{"formula": "SnGe₃", "sg": "Cmcm", "case": "(0 0 1) surface, 4.2 Å film with H-terminated surfaces", "xc": "r2SCAN+SOC", "electron affinity [eV]": 3.10}
{"formula": "InGa₅N₆", "sg": "C2", "case": "(1 0 0) surface, slab thickness = 9.7 Å", "xc": "TASK", "electron affinity [eV]": 3.58}
{"formula": "CsSnS3", "sg": "P-1", "case": "(110) surface, 10.8 Å film", "xc": "HSE06", "electron affinity [eV]": 2.80}
{"formula": "Tl₅BiTe₄", "sg": "C2/m", "case": "(1 0 0) surface, slab thickness = 9.6 Å", "xc": "r2SCAN", "electron affinity [eV]": 3.13}